TaHfRu6 (P4/mmm, tetragonal); r2SCAN+SOC; formation energy from the elements: -0.20 eV atom⁻¹
W4Cu (I4/mmm, tetragonal); r²SCAN; formation energy from the elements: 0.28 eV atom⁻¹
BaInSiF (P4/nmm); HSE06; formation energy from the elements: -1.62 eV atom⁻¹
AuMg4 (I4/mmm, tetragonal); PBEsol; formation energy from the elements: -0.24 eV atom⁻¹